According to DFT-r2SCAN, EuGe$_2$Zn$_2$ (space group P4/nmm, no. 129) has a volume of 19.5 Å³ per atom.

According to DFT-r2SCAN, Hg2Ta2O7 (space group Fd-3m) has a volume of 13.1 Å³ per atom.